Formula, Symmetry, System, Functional, Remark, Result
Ni4Cu3Al, Pmm2, "neutral Cu vacancy (site 3 of 3), 32-atom cell, from the pure elements", PBEsol, -, defect formation enthalpy ΔH_f 1.54 eV
Sc5SiSe4 (100) surface, No. 87, 17.1 Å thick film, PBEsol, -, E_vac − E_F 3.16 eV
thortveitite-type Sc2Ge2O7, C2/m, "Lu substituting for Sc, 1 in 8", r²SCAN+rVV10, -, theoretical largest gap near E_F 4.942 eV; theoretical electronic gap between occupied and empty levels 4.942 eV
Hf3Co2Au3 (10-10) surface, No. 189, 6.0 Å thick film, N12, -, mean density of states in a window of roughly ±0.2 eV centred on E_F 0.692 states/eV per atom
Ca6SeTe5, C2/m, "(010) surface, 19.8 Å film", r²SCAN, -, surface formation energy 0.66 J/m²
LiSnBr3, No. 36, "two-dimensional crystal, 1L", rev-vdW-DF2, -, theoretical energy gap 2.69 eV
BiSb2Te3, No. 164, "S dopant on a Te site (STe) (next to 3 Sb), 1 out of 24", SevenNet-0 (machine-learned potential), doubtful: it includes the strain energy of another functional's geometry, substitution energy 0.13 eV
ZrMoGe, Pnma, "(010) surface, 5.3 Å film", HSE06, -, theoretical energy gap 0.00 eV
ZrTa2C, No. 65, -, PBEsol, -, formation energy -0.45 eV per atom
PtCu6 (10-11) surface, No. 148, 12.9 Å thick film, HSE06, -, E_vac − E_F 4.29 eV
ZrZn3, P63/mmc, "Sc substituting for Zr, 1 in 6", EV93, -, mean density of states in a window of roughly ±0.4 eV centred on E_F 0.406 states/eV per atom
RbHS (100) surface, No. 63, 12.2 Å thick film, PBEsol, -, ionisation energy 4.29 eV
Co3Cu, No. 166, -, HSE06, -, total magnetic moment per atom 1.38 μB per atom
Mg3Ag4Al, No. 139, "Ca dopant on a Mg site (CaMg) (14-fold site), 1 out of 15", mBEEF, doubtful: it includes the strain energy of another functional's geometry, substitution energy 0.60 eV
ordered ZnSnP1.5Sb0.5, No. 5, "Si dopant on a Sb site (SiSb), 1 out of 4", LDA, doubtful: it includes the strain energy of another functional's geometry, substitution energy 0.82 eV
ordered HfS1.5Se0.5, -, "neutral missing Hf atom (VHf) (next to 3 S and 3 Se) in a sheet, supercell of 36 atoms", PBEsol, doubtful, E_vac − E_F 6.13 eV